DFT-r2SCAN gives Sr2RuNbO6 (P4/mmm, #123) (1.5 GPa) a magnetic moment of 0.1 μB/atom. DFT (LDA) predicts that Rb2MoCl6 (Fm-3m) has a magnetic moment of 0.2 μB/atom. DFT-r2SCAN predicts that NbCoCu (Imma, #74) has a magnetic moment of 0.7 μB/atom. DFT-PBEsol gives Hf3NbFe8 (P3m1, #156) (+1.6% strain applied along the [0001] axis) a magnetic moment of 1.1 μB/atom. PBE+D3(BJ) gives VSn3S8 (P2/m, #10) (-1.6% strain applied along the [010] axis) a magnetic moment of 0.1 μB/atom. DFT-PBE gives CoPtPdMn (Pmmm, #47) (-2.4% strain applied along the [010] axis) a magnetic moment of 0.0 μB/atom. DFT-PBE predicts that Cd3MnO4 (Pm-3m, #221) (-3% strain applied along the [001] axis) has a magnetic moment of 0.0 μB/atom. HSEsol predicts that a two-dimensional crystal of NiIBr (+2% equibiaxial in-plane strain) has a magnetic moment of 0.7 μB/atom. DFT-HSE06 gives MnPS3 (C2/m, #12) (remark: not the ground state) a magnetic moment of 1.0 μB/atom. PBE+U gives Sr3B2Cr3O12 (P-62m) a magnetic moment of 0.3 μB/atom. DFT-r2SCAN gives LaFeO3 (Pm-3m) a magnetic moment of 0.7 μB/atom. In the lab, LaFeO3 (orthorhombic perovskite, Pnma) shows a saturation moment per atom of 0.0088 μB (single crystal, in a saturating field, weak ferromagnetic moment of canted antiferromagnet). DFT-PBE gives Mn2Al3Si2 (Pnma, #62) a magnetic moment of 0.3 μB/atom. PBE+U gives Bi2Cr4O9 (Pbam, #55) a magnetic moment of 0.8 μB/atom. PBE+U predicts that CuHgMnF6 (P-31c, #163) has a magnetic moment of 0.4 μB/atom. DFT-PBEsol gives FeAl2O4 spinel (ε_biax = +2.25% in the (001) plane) a magnetic moment of 0.0 μB/atom. DFT-PBE predicts that LiCo3O6 (C2/m, #12) has a magnetic moment of 0.2 μB/atom.